DFT results

PBEsol predicts that Si: silicon with 1 Cu, 1 Si and 2 H added, in charge state +1, structure fc91fd has an energy relative to the starting structure of -0.12 eV.
PBEsol gives HfO2: polar orthorhombic HfO2 with 1 La and 2 O added, and 1 Hf removed, in charge state −1, structure efe20f an energy relative to the starting structure of 0.25 eV.